Computed values

Q: What does r2SCAN with a full core hole give for the O atom (of those within 4 Å) whose 1s level changes most at an O vacancy (charge 0) in amorphous In-Ga-Zn oxide (In:Ga:Zn = 2:1:2) (remark: such values missed their lab check; a learned potential made the glass; some sites may ionize in a larger cell; some sites include a lasting rearrangement of the glass)?
A: The arithmetic mean of the oxygen K-edge onsets of 27 sites (defined at 0.25 Mb, 1 eV spectral broadening, energy axis calibrated with the measured ZnO peak) is 531.86 eV, the lower end of the range of oxygen K-edge onsets across 27 sites (defined at 0.25 Mb, 1 eV spectral broadening, energy axis calibrated with the measured ZnO peak) is 531.05 eV, the highest O K-edge XAS onset energy among 27 sites (at a cross section of 0.25 Mb, broadened by 1 eV, aligned to the experimental ZnO peak) is 532.50 eV, the site-to-site variation in the oxygen K-edge onset (1σ, 27 sites) is 0.44 eV and the O K-edge XAS onset energy averaged over the 5 sites coordinated by 2 In, 1 Ga and 1 Zn (at a cross section of 0.25 Mb, broadened by 1 eV, aligned to the experimental ZnO peak) is 531.74 eV.

Task: estimate the DFT-HSE06 result for substitutional N on an O site with added F near the amorphous Al₂O₃/amorphous InGaZnO₄ interface (6.5 Å into the a-InGaZnO₄ from interface 1) (remark: one site in one model; includes a wider rearrangement of the stack; an unsure charge correction; its depth differs with its charge; this method missed its lab check).
Answer: thermodynamic charge-state transition energy (+6/+4) measured from the valence band top of amorphous InGaZnO₄ 1.59 eV

Q: What does DFT-PBEsol give for the band of the Si-O stretch of OH bonded to Si (mixed with the bend of OH bonded to Si; motion of the slab's own bonds; the lower in wavenumber of 2 such; one mode per cell) at the reacting site before the step O-H* + (O)2MoCl3* → (O)3MoCl2* + HCl (earlier: MoCl5 binds at O-H and loses Cl as HCl, then the grafted group loses Cl as HCl to another O-H) on amorphous SiO₂ surface carrying 4.1 × 10¹⁴ OH/cm² (1.5 nm² surface cell) (remark: not checked against measurements; one small patch, and a learned potential made the glass)?
A: The integrated IR absorption intensity per cell, polarised along the surface normal is 4.2 km/mol.

Q: What does r2SCAN on r2SCAN+rVV10 geometries give for a surface N atom (bonded to 2 Si, and to Si of the adsorbate; 0.3 Å below the adsorbate-free surface's top heavy atom) beside the adsorbed product of the step SiCl3* → SiCl2* + Cl* (earlier: Si2Cl6 dissociates at its bond to SiCl3; SiCl3 = trichlorosilyl) on bare β-Si3N4(0001) (coverage 0.67 per nm²) (remark: the surface is metastable, as it has a lower form; the product may have lower forms)?
A: The Bader charge on N in the ground state is -2.26 e and the Bader charge on core-ionised N, counting the hole's positive charge is -1.71 e.

Q: What does r2SCAN on r2SCAN+rVV10 geometries give for a C atom (in C6H16HfN2; bonded to 2 H, N and C; one of 2 alike) of the adsorbed product of the step O-H* + O-Hf(NEtMe)3* → (O)2Hf(NEtMe)2* + HNEtMe (earlier: Hf(NEtMe)4 binds at O-H and loses NEtMe as HNEtMe) on non-crystalline HfO₂ carrying 6.7 OH per nm² of surface (surface coverage 0.84 nm⁻²) (remark: one small patch, and a learned potential made the glass; the product may have lower forms)?
A: The Bader charge on C in the ground state is 0.38 e, the Bader charge on core-ionised C, counting the hole's positive charge is -0.72 e and the adsorbate Bader electron gain in the core-hole state (overstates charge transfer) is 0.14.

Task: estimate the r2SCAN+rVV10 result for the reaction Si-H + H2 → Si-H + H2 of one molecule with one Si-H bond in silicon-rich a-SiN:H ([H] = 13 at.%, cell composition Si₅₂N₅₆H₁₆) (at one 1.49 Å bond picked for a low transition state, with the attacked Si bonded to 1 H, 2 N and 1 Si, and the leaving H to 1 Si) (remark: the glass is a bond-switching model; other bonds change too).
Answer: ZPE of the transition state minus that of the free gas and the empty glass 0.11 eV

Q: What does DFT-r2SCAN give for an O atom (bonded to 1 In and 3 Zn at 1.99 to 2.19 Å) in amorphous In-Zn oxide (In:Zn = 1:5) (defect-free, quenched sample 3) (remark: such values missed their lab check; a learned potential made the glass)?
A: The ¹⁷O C_Q is -2.90 MHz and the electric field gradient asymmetry parameter is 0.50.

Q: What does rev-vdW-DF2//r2SCAN+rVV10 give for the reaction HCl(g) → HCl(surface, split or whole) on hydroxylated α-Al2O3(1-102), with 4.1 terminal OH and 4.1 bridging OH per nm², after adsorbing 0.8 HCl per nm² (1.22 nm² supercell) (remark: not checked against measurements; the starting surface has a lower form)?
A: The cumulative average reaction energy up to this coverage, starting from zero is -2.07 eV.

Q: What does transition-state theory on r2SCAN+rVV10 give for the reaction As-Se + HF → As-F + H-Se of one molecule with one As-Se bond in amorphous As2Se3 (at one 2.43 Å bond picked for a low product, with the attacked As bonded to 3 Se, and the leaving Se to 2 As at an angle of 88° to the bond) (remark: not checked against measurements; a learned potential made the glass; other bonds change too; the highest of 3 saddles; no tunnelling or back reaction)?
A: The log₁₀ A (pre-exponential factor A in s⁻¹, with zero-point correction, 25 °C) is 13.7, the log10 of the rate constant in s⁻¹ from the pre-reaction complex at 400 °C is 2.0, the log₁₀ k_eff (effective rate per bond in s⁻¹, equilibrium with 1 bar gas, 400 °C) is -1.3, the log₁₀ A (pre-exponential factor A in s⁻¹, with zero-point correction, 400 °C) is 12.9, the log10 of the rate constant in s⁻¹ from the pre-reaction complex at 900 °C is 6.4 and the log₁₀ k_eff (effective rate per bond in s⁻¹, equilibrium with 1 bar gas, 900 °C) is 1.9.

Q: What does DFT-r2SCAN give for a Zn atom (bonded to 4 O; 3.46 Å from the defect) at an O vacancy (charge +2; the missing O was bonded to 1 Ga and 3 Zn; nearest metals Zn at 1.8 Å, Zn at 2.1 Å, Zn at 2.3 Å, Ga at 2.5 Å and Zn at 3.2 Å) in amorphous Ga-Zn mixed oxide with a molar Ga-to-Zn ratio of 1:5 (remark: not checked against measurements; a learned potential made the glass; without the cell's charged background, about 0.2 eV higher per unit of positive charge; with the core hole its sign may differ)?
A: The Zn 1s BE shift (initial state only) vs. mean Zn BE of the defect-free film is 0.02 eV and the change in the atom's initial-state Zn 1s binding energy on introducing the defect is 0.04 eV.

Task: estimate the PBEsol on HSE06 geometries result for substitutional fluorine on the oxygen site complexed with the oxygen vacancy in hafnium silicate (space group No. 141) (charge -2, spin 1/2, about Cs symmetry, nucleus: F with 2 Hf at 2.06 to 2.23 Å, part of the defect, 4.36 Å from the atom with the most spin).
Answer: net unpaired spin inside the atomic Voronoi polyhedron 0.002 electrons

Q: What does DFT-r2SCAN give for an O atom (of a hydroxyl; neighbours Zn at 2.23 Å (which has 5 O), Ga at 2.32 Å (5 O), In at 2.39 Å (6 O), In at 2.45 Å (6 O); H at 0.971 Å; 0.97 Å from the defect) at an O vacancy holding two H (charge +2; as one H on metal and a hydroxyl; the missing O was bonded to 1 In and 2 Ga; nearest metals Ga at 1.9 Å, In at 2.1 Å, Ga at 2.5 Å, In at 3.1 Å and Ga at 3.5 Å) in amorphous InGaZnO_x (In/Ga/Zn molar ratio 2/3/1) (remark: such values missed their lab check; a learned potential made the glass)?
A: The ¹⁷O C_Q is -6.46 MHz and the electric field gradient asymmetry parameter is 0.28.